Computed values

Q: What does r²SCAN+rVV10 give for a bilayer of SnSSe (Se-Sn-S from the bottom) on ZrS2 in AbC BaC stacking (sites lettered from the bottom, anions in capitals, strained to a common lattice) (remark: not checked against measurements)?
A: The calculated band gap is 1.0 eV.

Q: What does r²SCAN molecular dynamics give for the recoil ejection of GaF from the surface of bare a-InGaZnO4 modified by 2:1 F-for-O replacement (0.9/nm²) (kick along the outward normal to the group GaF as a whole with ligands that it shared with its neighbours, which has 3 Ga-O, 1 Ga-F and 1 F-In bonds to the surface and whose Ga lies 1.48 Å below the highest atom, 1.16 nm² cell at 0 K, one trajectory after a recoil of 17.18 eV, the departing fragment being the kicked atoms with any ligands that hung on them, less any that have broken away) (remark: a learned potential made the glass)?
A: The kinetic energy of the departing fragment along the normal (at 8.75 fs) is 15.74 eV, the kinetic energy of the departing fragment along the normal (at 18.06 fs) is 13.44 eV, the kinetic energy of the departing fragment along the normal (at 27.95 fs) is 11.14 eV, the kinetic energy of the departing fragment along the normal (at 39.19 fs) is 8.60 eV, the kinetic energy of the departing fragment along the normal (at 51 fs) is 6.12 eV and the kinetic energy of the departing fragment along the normal (at 65.31 fs) is 4.20 eV.

Task: estimate the r²SCAN ΔSCF on r²SCAN+rVV10 geometries result for a surface Zn atom (bonded to 2 F and O, and to C of the adsorbate; 1.2 Å below the adsorbate-free surface's top heavy atom) beside reacted AlMe2Cl (split into C2H6Al (on F, O and Zn) and Cl (on Zn)) on fluorinated wurtzite ZnO(10-10) (F coverage 11.9 nm⁻²) (adsorbed at an areal density of 0.75/nm²) (remark: its lab check passed, but had no case like this; the surface is metastable, as it has a lower form; its calibration, in a metal, may not carry over; other products may be lower).
Answer: core-level Zn 2p3/2 binding energy (from the vacuum level of the adsorbate-free surface, calibrated to one measured line) 1028.28 eV

Q: What does r²SCAN ΔSCF give for N on O's site next to Y on Hf's site in HfZrO4 in Pc (polar orthorhombic phase, Hf and Zr in alternate (001) planes, charge +2, on the O site with 2 Zr at 2.04 to 2.16 Å and 1 Hf at 2.13 Å, atom: Zr with 6 O at 2.09 to 2.24 Å and 1 N at 2.28 Å, 2.2 Å from the defect) (remark: such values missed their lab check, which had only other elements)?
A: The core-level Zr 3d binding-energy shift (relative to the perfect crystal) is 0.18 eV, the initial-state part of the Zr 3d shift (relative to the perfect crystal) is 0.23 eV and the final-state (screening) part of the Zr 3d shift (relative to the perfect crystal) is -0.05 eV.

Q: What does r²SCAN give for a regular Si-Si bond with added N near the interface of SiO2 on Si0.75Ge0.25(001) strained to Si (1.6 Å into the Si0.75Ge0.25 from interface 1) (remark: one site in one model; a metastable level in HSE06; its rebonding leaves an atom further out short of a bond; the same calculation in HSE06 missed its lab check)?
A: The transition level above valence band of Si0.75Ge0.25 (0/-1) is 0.26 eV.

Task: estimate the LAK + Landauer transport result for Ag solute at the (11-23)[1-100] STGB in hcp Ru (sitting substitutionally on Ru positions, solute excess counted as 1.21 solute atoms per nm²) (remark: the same calculation in r2SCAN missed its lab check on pure metals' clean boundaries; may not be converged).
Answer: specific resistance added to the clean boundary's 0.020 fΩ m², specific resistance 0.676 fΩ m², mean electron reflection probability 54.2 % and Landauer conductance per area 0.8010 ×10¹⁵ S/m²

Q: What does optB86b-vdW give for monolayer MgBr2 on monolayer ZrSe2 (parallel, AbC AbC stacking) (stacking listed bottom to top, anions in uppercase, layers strained to a common in-plane lattice constant) (remark: not checked against measurements)?
A: The calculated band gap is 0.5 eV.

Q: What does r²SCAN+rVV10 give for the ligand transfer F* + Zn(CH3)2 → CH3* + ZnF(CH3), which hands CH3 to a top La atom (originally bonded to 9 F) on (0001) surface of LaF3 (1.33 nm² supercell) (remark: the ligand ends on another atom)?
A: The C-La distance in the product between the atoms that were meant to bond is 3.62 Å.

Task: estimate the HSE result for Ba on Hf's site next to W on Hf's site in monoclinic HfO2 in P21/c (in its lowest form at each charge) (remark: its two charges lie on unlike sites or axes; not checked against measurements).
Answer: transition level above valence band (-1/-2) 4.03 eV, pressure coefficient of the transition level's height above the valence band (-1/-2) -6 meV/GPa and pressure coefficient of the transition level's depth below the conduction band (-1/-2) 6 meV/GPa

Q: What does RPBE//rev-vdW-DF2 give for WI2(a) → WI(a) + I(a) on the W(110) facet (remark: a bond is so stretched that an adsorbate may be little more than its pieces; the barrier may be too low, as DFT didn't follow the whole path)?
A: The activation barrier from the adsorbed reactant is 0.11 eV.

Q: What does HSE give for a Ge dangling bond (backed by two Si and one Ge) near the interface of SiO2 on relaxed Si0.5Ge0.5(001) (0.5 Å into the Si0.5Ge0.5 from interface 2, total charge 0, reaction: Ge• + HF → Ge-F + H) (remark: one path at one site in one model; the released atom ends up bonded, not free; not checked against measurements)?
A: The energy of the initial state relative to the neutral dangling bond alone and HF in the gas is 0.03 eV, the energy of the transition state relative to the neutral dangling bond alone and HF in the gas is 1.19 eV and the energy of the final state relative to the neutral dangling bond alone and HF in the gas is 0.03 eV.

Q: What does GGA-PBEsol give for the band of the Si-O stretch of OH bonded to Hf and Si (one mode per cell) at the reacting site before the step O-HfCl(OH)2* + H2O → O-Hf(OH)3* + HCl (earlier: HfCl4 binds at O-H and loses Cl as HCl, then H2O replaces the grafted group's Cl with OH, releasing HCl (twice)) on α-cristobalite SiO2(101) with 4.9 single silanols per nm² (1.6 nm² cell) (remark: such values missed their lab check in r2SCAN+rVV10)?
A: The harmonic wavenumber is 815 cm-1.

Q: What does ωB97M-V//ωB97X-D3(BJ) give for the homogeneous gas reaction in which PtF6 and Ga(CH3)3 swap ligands to yield Pt(CH3)F5 and Ga(CH3)2F (remark: not checked against measurements; the saddle lies below the separated products; a far lower saddle may exist; strong spin-orbit coupling is left out)?
A: The activation enthalpy at 298 K (from separated reactants, triplet path) is -293.8 kJ/mol.

Task: estimate the LAK on r²SCAN geometries result for a Zn atom (bonded to 3 O and 1 H; to 4 O without the defect; 1.84 Å from the defect) at an O vacancy holding one H (charge -1; as H on metal; the missing O was bonded to 2 Ga and 2 Zn; nearest metals Ga at 1.7 Å, Zn at 2.1 Å, Ga at 2.3 Å, Zn at 2.4 Å and Zn at 2.8 Å) in amorphous oxide of Ga and Zn in the atomic ratio 1:1 (remark: such values missed their lab check; a learned potential made the glass; it may ionize in a larger cell; metals trap two of the electrons).
Answer: quadrupole coupling C_Q of ⁶⁷Zn 27.6 MHz

Q: What does r²SCAN+rVV10//rev-vdW-DF2 give for the reaction SiF2N(CH3)2* → N(CH3)2* + SiF2* on Ni/Si-terminated NiSi(010) (axes b < a < c) (remark: not checked against measurements)?
A: The reaction energy (each species adsorbed separately) is 0.07 eV.

Task: estimate the TASK result for defect complex of C_O and H near the interface of amorphous HfO2 on amorphous InGaZnO4 (depth in a-InGaZnO4 = 1.0 Å, relative to interface 2) (remark: one site in one model; the glass itself may hold the carrier; the passivant doesn't stay bonded at the defect; includes a wider rearrangement of the stack; an unsure charge correction; the same calculation in HSE06 missed its lab check).
Answer: transition level above valence band of amorphous InGaZnO4 (+5/-1) 2.39 eV